transition-state theory on HSE06-D3(BJ)//r²SCAN+rVV10 with a ωB97M-V cluster correction run on β-Si3N4(0001) with 6.0 NH2 and 6.0 NH per nm², reaction N-H* + SiHCl3 → N-SiCl3* + H2 (first ligand exchange), 1.50 nm² cell (remark: r2SCAN+rVV10 missed its lab check on barriers) finished: log10 of the rate of crossing the barrier in s⁻¹ (from the gas at 1 Torr, per free site, 100 °C) = -9.5, log10 of the rate of crossing the barrier in s⁻¹ (from the gas at 1 Torr, per free site, 200 °C) = -7.5, log10 of the rate of crossing the barrier in s⁻¹ (from the gas at 1 Torr, per free site, 300 °C) = -6.1, log10 of the rate of crossing the barrier in s⁻¹ (from the gas at 1 Torr, per free site, 400 °C) = -5.1, log10 of the rate constant of crossing the barrier in s⁻¹ (from the adsorbed state, 100 °C) = -6.6, log10 of the rate constant of crossing the barrier in s⁻¹ (from the adsorbed state, 200 °C) = -2.7
PBE0-D3(BJ)//ωB97X-D3(BJ) run on gas-phase ion-pair formation e⁻ + Zr(OtBu)2 → Zr(OtBu)⁺ + OtBu⁻ + e⁻ (remark: not checked against measurements) finished: thermochemical threshold energy at 0 K = 8.95 eV
a collision-limit estimate on ωB97M-V//PBE0-D3(BJ) run on gas-phase reaction [InH2I]2 → 2 InH2I (remark: not checked against measurements) finished: log10 of an upper bound on the high-pressure rate constant in s⁻¹ (200 °C) = 5.9, log10 of an upper bound on the high-pressure rate constant in s⁻¹ (300 °C) = 8.0, log10 of an upper bound on the high-pressure rate constant in s⁻¹ (400 °C) = 9.5
HSE06 ΔSCF on r²SCAN geometries run on amorphous InGaZnO4 (cooled at 3 K/ps), O atom (neighbours Ga at 1.82 Å (which has 4 O), Ga at 1.88 Å (4 O), In at 2.22 Å (6 O); 1.54 Å from the defect) at an O vacancy holding one H (charge +1; as H on metal; the missing O was bonded to 2 Ga and 1 Zn; nearest metals Ga at 1.8 Å, Ga at 2.0 Å, Zn at 2.7 Å, Zn at 2.9 Å and Zn at 3.2 Å) (remark: not checked against measurements; a learned potential made the glass; without the cell's charged background, about 0.2 eV higher per unit of positive charge) finished: core-level O 1s binding-energy shift (relative to its element's mean in the defect-free film) = 0.62 eV
rev-vdW-DF2 run on *SiHBr₃ → *SiBr₃ + *H on TaSi₂(10-12) (Si-terminated) (remark: the saddle is mainly another motion than the bond's breaking) finished: Si-H distance in the transition state (breaking bond) = 1.53 Å, magnitude of the transition state's imaginary frequency (rigid slab) = 41 cm-1, net Bader charge on the adsorbate in the transition state = -0.10 e, zero-point correction to the forward barrier = -0.03 eV
DD-r²SCAN run on monoclinic HfO₂, Cu in an interstitial position, spin state with total moment 0 μB for defect charge +3 and 1 μB for defect charge +2 finished: mass-weighted displacement ΔQ between the charge states (+3/+2) = 1.95 amu^½ Å, largest displacement of an atom between the charge states (+3/+2) = 0.10 Å
optB88-vdW//r²SCAN+rVV10 run on bare Ru(0001), reaction CoCp(CO)2 → C7H4CoO2* + H* (by C-H scission; CoCp(CO)2 = dicarbonyl(cyclopentadienyl)cobalt) at a full inhibitor layer of acetylacetone (enol) (bound by Hacac → C5H7O2* + ½ H2; 2.5 per nm²), 1.57 nm² cell (remark: not checked against measurements; the inhibitors move aside, over an unknown barrier) finished: transition-state energy (relative to the separated reactants) = 0.35 eV, activation barrier (from the adsorbed state) = 1.18 eV, shift of the transition-state energy by the inhibitor (inhibited less uninhibited surface, each at its best site) = 2.77 eV, reaction energy (from the separated reactants to the adsorbed products) = 0.02 eV
transition-state theory on r²SCAN+rVV10 run on a-SiO₂ with a surface OH coverage of 4.1 per nm², reaction O-H* + RuO4 → O-RuO3(OH)* at a full inhibitor layer of (dimethylamino)trimethylsilane (bound by SiMe3(NMe2) + H* → SiC3H9* + C2H7N; 2.8 per nm²), less one molecule per cell,, A = 1.45 nm², P = 10 Pa (remark: not checked against measurements; one patch of a glass that a learned potential made; the product can fall back, so it assumes a further step that takes 1 s; the slab has a lower form; with estimated vibrations) finished: log10 of the net rate per site in s⁻¹, ignoring competing reactions (150 °C) = -20.7, log10 of the net rate per site in s⁻¹, ignoring competing reactions (250 °C) = -19.1, log10 of the net rate per site in s⁻¹, ignoring competing reactions (350 °C) = -17.9
RPBE run on cubic Ag (Fm-3m), pure shear stress on the (111) plane in the [11-2] direction (remark: so low a stress is rough, and there may be a later peak) finished: true shear stress (at 1.4% shear strain) = 0.20 GPa, true shear stress (at 3.5% shear strain) = 0.47 GPa, true shear stress (at 7% shear strain) = 0.80 GPa, true shear stress (at 10.5% shear strain) = 0.98 GPa, true shear stress (at 12.2% shear strain) = 1.01 GPa, true shear stress (at 14% shear strain) = 1.03 GPa
HSE06 at r²SCAN's lattice run on zinc-blende InP, complex of P-site N and a P vacancy, Cs geometry, charge q = +3 finished: bond length N-In (the shortest at the defect, 64-site cell, one k-point) = 2.151 Å
optB88-vdW//rev-vdW-DF2 run on fragmentation of surface-bound SiIN(C(CH₃)(NCH(CH₃)₂))(CH(CH₃)₂) into the adsorbates N,N'-diisopropylacetamidinate and SiI on the cobalt/silicon-terminated (100) face of CoSi, iPr-amd: N,N'-diisopropylacetamidinate (remark: the same calculation in rev-vdW-DF2 missed its lab check; no saddle, as the path falls straight to the products) finished: energy of the proposed path's top above the adsorbed reactant = 0.08 eV
harmonic transition-state theory on rev-vdW-DF2 run on cyclo[C(CHCH)CHCHCHCH](ads) + O(ads) → cyclo[C(CHC)CHCHCHCH](ads) + OH(ads) on Ni(111) (remark: this method missed its lab check on barriers) finished: log10 of the forward rate constant in s⁻¹ (200 °C, per site at unit coverages) = 1.0, log10 of the forward rate constant in s⁻¹ (300 °C, per site at unit coverages) = 3.1, log10 of the forward rate constant in s⁻¹ (400 °C, per site at unit coverages) = 4.7, log10 of the backward rate constant in s⁻¹ (300 °C, per site at unit coverages) = 4.6
HSE06 run on CH2 on Se's site in free-standing monolayer 2H-WSe2 (remark: a lower bound, as the guest's own compounds aren't counted; not checked against measurements) finished: formation energy when neutral (W-rich, with C from graphite and H from H2 gas) = 0.86 eV, formation energy when neutral (Se-rich, with C from graphite and H from H2 gas) = 1.83 eV
B3LYP-D4/C-PCM run on third transition state in the aqueous cleavage of the Si-N bond of Si(NH2)2-NH in the ring Si(NH2)2NH(SiH2NH) (a cluster model of silicon nitride) by HF with H3O⁺, 3 further explicit waters, etchant at 1 mol/L, its parts already together, associative path; at this point: Si-N breaks finished: Si-N distance (bond to the leaving group) = 2.572 Å, magnitude of the imaginary frequency = 114 cm-1
ωB97M-V//ωB97X-D3(BJ) run on gaseous RuF2(NH2), name: amidodifluororuthenium (remark: a ground state's spin is unsure) finished: Ru 4d share of the orbital emptied by vertical ionization = 80 %, F 2p share of the orbital emptied by vertical ionization = 20 %, root-mean-square radius of the orbital emptied by vertical ionization = 1.2 Å
PBE0-D3(BJ)/SMD//B3LYP-D4 run on aqueous cleavage of the Si-O bond of Si(CH3)3-OSi(OH)3 (a cluster model of a silylated oxide or low-k film) by acid hydrolysis with H3O⁺, 3 more waters included explicitly, 1 mol dm⁻³ etchant, proceeds directly with no adduct (remark: this method missed its lab check; probably too high, as the hydronium must stay beside the bond) finished: Gibbs energy barrier at 25 °C (largest rise from the reactants or any minimum reached first) = 99.1 kJ/mol, log10 of the Eyring rate per bond in s⁻¹ (25 °C, 1 mol/L of etchant) = -4.6
HSE06 ΔSCF on r²SCAN+rVV10 geometries run on ZnO(0001) (wurtzite, hydroxylated, 5.6 bridging OH/nm²), N atom (in C6H18HfN3; bonded to 2 C and Hf) of the adsorbed product of the step O-H* + Hf(NMe2)4 → O-Hf(NMe2)3* + HNMe2, adsorbed at an areal density of 0.92/nm² (remark: not checked against measurements; the slab has an unscreened polarization field; the product may have lower forms) finished: core-level N 1s binding-energy shift (relative to N bonded to 2 C and Hf in gaseous Hf(NMe2)4) = -1.91 eV
harmonic transition-state theory on optB88-vdW//rev-vdW-DF2 run on dissociation of adsorbed cyclo[C(CH₂CH₃)(SiI₂)CHCHCHCH] into adsorbed EtCp and SiI₂ on the Ru/Si-terminated (110) surface of CsCl-type RuSi (remark: the same calculation in rev-vdW-DF2 missed its lab check on barriers) finished: log10 of the forward rate constant in s⁻¹ (200 °C) = 0.9, log10 of the forward rate constant in s⁻¹ (300 °C) = 2.9, log10 of the forward rate constant in s⁻¹ (400 °C) = 4.3, log10 of the backward rate constant in s⁻¹ (300 °C, per site at unit coverages) = 6.1
rev-vdW-DF2 run on a 7-layer stack of WS2 in AbA BcB CaC AbA BcB CaC AbA stacking, sites lettered from the bottom, anions in capitals (remark: not checked against measurements) finished: lattice constant (fixed at the lone layer's) = 3.170 Å, interlayer binding energy (per interface) = 22.59 meV/Å², electrostatic potential step (vacuum above minus below) = -366.3 mV, out-of-plane 2D polarization (positive upward) = -3.243 pC/m
PBEsol run on polar orthorhombic (Pca21) HfO₂ with Ba on 9.38% of the cation sites and compensating vacancies on 4.69% of the O sites, relaxed lattice parameters and positions (zero stress), one Hf₂₉Ba₃O₆₁ SQS, no configurational averaging (remark: not checked against measurements; a more distorted form of the stress-free polar phase is lower) finished: mean optical permittivity = 5.06
rev-vdW-DF2 run on *CNH → *CN + *H on Mo₅Si₃(110) (Si-terminated) (remark: this method missed its lab check) finished: activation barrier from the adsorbed reactant = 0.76 eV
detailed balance with unit sticking on r²SCAN+rVV10//rev-vdW-DF2 run on Si-terminated PtSi(011) with adsorbed cyclo[CH(SiCl₃)CHCHCHCH] (axes b < a < c) (remark: the same calculation in rev-vdW-DF2 missed its lab check on binding energies) finished: log10 of the desorption rate constant in s⁻¹ (200 °C) = -6.9, log10 of the desorption rate constant in s⁻¹ (300 °C) = -2.3, log10 of the desorption rate constant in s⁻¹ (400 °C) = 0.8
rev-vdW-DF2 run on bare Cu(100), ordered monolayer of the thiol C12H10S (R-SH → RS* + ½ H2, R = biphenyl-4-yl), 4.51 molecules per nm², 2 per cell (remark: this kind of calculation missed its lab check; without the metal adatoms that real thiolates bind) finished: monolayer thickness (from the uncoated surface's top atom to the molecules', not counting H) = 9.9 Å
r2SCAN run on orthorhombic Ru₂Si (Pnma), free-standing [001] NW (diameter 0.45 nm), 9 atoms per unit cell, composition Ru₆Si₃ (remark: partly reconstructed from the ideal cut; magnetic here, unlike the bulk, perhaps spuriously; a lower magnetic state may have been missed) finished: largest atomic magnetic moment = 1.10 μB, lowest atomic magnetic moment (negative if opposed to the largest) = -0.93 μB, net sum of the atomic magnetic moments (per 9-atom cell) = 0.12 μB